First-principles data

Calculations on CaAu2Cd (space group Fm-3m) with WC yield a density of states N(E) averaged over approximately E<sub>F</sub> ± 0.4 eV of 0.367 states/eV per atom. Calculations on the neutral fluorine self-interstitial in Ta<sub>2</sub>F (space group Fmmm, no. 69) (36-atom supercell) with r2SCAN+rVV10 yield a density of states N(E) averaged over approximately E<sub>F</sub> ± 0.4 eV of 0.585 states/eV per atom. With DFT-r2SCAN, we obtain for a neutral N vacancy (site 3 of 4) in Hf3Nb5N8 (space group Pmm2) (32-atom cell) a density of states N(E) averaged over approximately E<sub>F</sub> ± 0.4 eV of 0.312 states/eV per atom. Calculations on Au<sub>5</sub>Fe<sub>3</sub> (space group P2/m, no. 10) with DFT (LDA) (remark: doubtful) yield a density of states N(E) averaged over approximately E<sub>F</sub> ± 0.4 eV of 0.800 states/eV per atom and a spin polarization P close to the Fermi level of -61.06 %. Calculations on a substitutional gallium impurity at the silicon site in Rh<sub>2</sub>ThSi<sub>2</sub> (space group I4/mmm, no. 139) (1 of 10 replaced) with DFT-r2SCAN yield a density of states N(E) averaged over approximately E<sub>F</sub> ± 0.4 eV of 0.508 states/eV per atom. Calculations on TaWS2Se2 (space group P3m1) (under -2.4% of biaxial strain in the (0001) plane) with PBE+D3(BJ) yield a density of states N(E) averaged over approximately E<sub>F</sub> ± 0.4 eV of 0.367 states/eV per atom. With PBE+D3(BJ), we obtain for SnZrS<sub>2</sub>Se<sub>2</sub> (space group P2/m, no. 10) (+3% biaxial strain in the (100) plane, indexed on the ordered cell) a density of states N(E) averaged over approximately E<sub>F</sub> ± 0.4 eV of 0.249 states/eV per atom. Calculations on a substitutional gold impurity at the nickel site in alpha-nickel monosulfide (5.56% Au substitution) with DFT-PBE yield a density of states N(E) averaged over approximately E<sub>F</sub> ± 0.4 eV of 0.707 states/eV per atom. Calculations on a substitutional titanium impurity at the vanadium site (6-fold site) in V<sub>3</sub>B<sub>2</sub> (space group P4/mbm, no. 127) (1 of 18 replaced) with DFT-r2SCAN yield a density of states N(E) averaged over approximately E<sub>F</sub> ± 0.4 eV of 0.408 states/eV per atom. Calculations on a substitutional arsenic impurity at the sulfur site (site 1 of 3) in WNbS<sub>3</sub>Te (space group P3m1, no. 156) (1 of 12 replaced) with DFT (LDA) (remark: doubtful) yield a density of states N(E) averaged over approximately E<sub>F</sub> ± 0.4 eV of 0.499 states/eV per atom. With optB88-vdW, we obtain for ordered TaW<sub>0.5</sub>Mo<sub>0.5</sub>Si<sub>4</sub> (space group Cmm2, no. 35) a density of states N(E) averaged over approximately E<sub>F</sub> ± 0.4 eV of 0.253 states/eV per atom. Calculations on NbTa<sub>2</sub>N<sub>3</sub> (space group P-6, no. 174) with rSCAN (remark: doubtful) yield a density of states N(E) averaged over approximately E<sub>F</sub> ± 0.4 eV of 0.136 states/eV per atom. Calculations on a substitutional gallium impurity at the silicon site (8-fold site) in C49 titanium disilicide (doped with 4.17% gallium and biaxially strained by +1.5% in the (010) plane) with DFT-PBE yield a density of states N(E) averaged over approximately E<sub>F</sub> ± 0.4 eV of 0.298 states/eV per atom. With AM05, we obtain for a substitutional phosphorus impurity at the sulfur site (next to 3 Ta) in WTaS<sub>4</sub> (space group P-6m2, no. 187) (doped with 25% phosphorus and biaxially strained by +1% in the (0001) plane) (remark: doubtful: the average over energy may be far from the value at the Fermi level itself, and can even change the other way) a density of states N(E) averaged over approximately E<sub>F</sub> ± 0.4 eV of 0.422 states/eV per atom. With DFT-PBEsol, we obtain for SnAlNb<sub>6</sub> (space group Pm-3, no. 200) a density of states N(E) averaged over approximately E<sub>F</sub> ± 0.4 eV of 1.171 states/eV per atom and a maximum phonon frequency at Γ (simulation cell) of 282.3 cm^-1. With DFT-PBE, we obtain for a neutral indium vacancy defect in InLa<sub>3</sub>C (space group Pm-3m, no. 221) (40-atom supercell) a density of states N(E) averaged over approximately E<sub>F</sub> ± 0.4 eV of 0.791 states/eV per atom. With DFT (LDA), we obtain for a substitutional antimony impurity at the silicon site (next to 2 Ge, 1 Ir and 5 Ni) in Ni<sub>3</sub>IrGeSi<sub>3</sub> (space group Pm, no. 6) (8.33% Sb substitution) a density of states N(E) averaged over approximately E<sub>F</sub> ± 0.4 eV of 0.299 states/eV per atom. With DFT-PBE, we obtain for a substitutional iron impurity at the manganese site in L12 Ni<sub>3</sub>Mn (space group Pm-3m, no. 221) (1 of 8 replaced) a density of states N(E) averaged over approximately E<sub>F</sub> ± 0.4 eV of 0.948 states/eV per atom, a spin polarization P close to the Fermi level of -8.75 %, a net μ<sub>spin</sub> per cell of 40.56 μB and a maximum atom-resolved spin moment of 3.252 μB. With DFT-PBEsol, we obtain for a neutral Mn-on-Ga antisite in Heusler Co2MnGa (space group Fm-3m) (32-atom cell) a density of states N(E) averaged over approximately E<sub>F</sub> ± 0.4 eV of 0.686 states/eV per atom, a spin polarization P close to the Fermi level of 57.67 %, a net μ<sub>spin</sub> per cell of 36.25 μB and a maximum atom-resolved spin moment of 2.889 μB. With WC, we obtain for a substitutional gallium impurity at the boron site in dinickel boride (Ni<sub>2</sub>B) (space group I4/mcm, no. 140) (12.5% Ga substitution) a density of states N(E) averaged over approximately E<sub>F</sub> ± 0.4 eV of 0.692 states/eV per atom. Calculations on a sheet of FeNi3S4 with DFT-r2SCAN (remark: doubtful) yield a density of states N(E) averaged over approximately E<sub>F</sub> ± 0.4 eV of 0.610 states/eV per atom and a maximum atom-resolved spin moment of 2.743 μB. Calculations on a substitutional arsenic impurity at the sulfur site (site 1 of 2) in ordered SnSSe<sub>0.5</sub>Te<sub>0.5</sub> (space group P3m1, no. 156) (12.5% As substitution) with r2SCAN+rVV10 yield a density of states N(E) averaged over approximately E<sub>F</sub> ± 0.4 eV of 0.281 states/eV per atom. With PBE+D3(BJ), we obtain for ordered Sn<sub>0.25</sub>Si<sub>1.25</sub>Ge<sub>0.5</sub>C (space group P3m1, no. 156) a density of states N(E) averaged over approximately E<sub>F</sub> ± 0.4 eV of 0.166 states/eV per atom. Calculations on a two-dimensional crystal of ordered Hf<sub>0.5</sub>Zr<sub>0.5</sub>SnSe<sub>4</sub> with DFT-PBE yield a density of states N(E) averaged over approximately E<sub>F</sub> ± 0.4 eV of 0.209 states/eV per atom. With DFT-PBE, we obtain for Cd<sub>4</sub>CsAs<sub>3</sub> (space group C2/m, no. 12) a density of states N(E) averaged over approximately E<sub>F</sub> ± 0.4 eV of 0.073 states/eV per atom. Calculations on theta-CuAl<sub>2</sub> (space group I4/mcm, no. 140) with DFT-PBE yield a density of states N(E) averaged over approximately E<sub>F</sub> ± 0.4 eV of 0.342 states/eV per atom. With DFT-PBEsol, we obtain for a neutral tantalum vacancy in bcc tantalum metal (32-atom supercell) a density of states N(E) averaged over approximately E<sub>F</sub> ± 0.4 eV of 1.181 states/eV per atom. Calculations on neutral antisite aluminum on the molybdenum sublattice (site 1 of 2) in Al<sub>2</sub>Fe<sub>3</sub>Mo<sub>3</sub>C<sub>2</sub> (space group P-4m2, no. 115) (30-atom supercell) with DFT-PBE yield a density of states N(E) averaged over approximately E<sub>F</sub> ± 0.4 eV of 0.777 states/eV per atom, a spin polarization P close to the Fermi level of -27.67 %, a net μ<sub>spin</sub> per cell of 14.9 μB and a maximum atom-resolved spin moment of 1.765 μB. Calculations on rutile-type ruthenium oxide with r2SCAN+rVV10 yield a density of states N(E) averaged over approximately E<sub>F</sub> ± 0.4 eV of 0.569 states/eV per atom. With DFT-r2SCAN, we obtain for a neutral B interstitial in FeB-type TiSi (space group Pnma) (32-atom cell) a density of states N(E) averaged over approximately E<sub>F</sub> ± 0.4 eV of 0.400 states/eV per atom. Calculations on V<sub>2</sub>HfH<sub>4</sub> (space group I4<sub>1</sub>/a, no. 88) with LAK yield a density of states N(E) averaged over approximately E<sub>F</sub> ± 0.4 eV of 0.403 states/eV per atom. Calculations on a substitutional lead impurity at the tantalum site in AlB2-type tantalum diboride (space group P6/mmm, no. 191) (1 of 8 replaced) with DFT (LDA) yield a density of states N(E) averaged over approximately E<sub>F</sub> ± 0.4 eV of 0.358 states/eV per atom.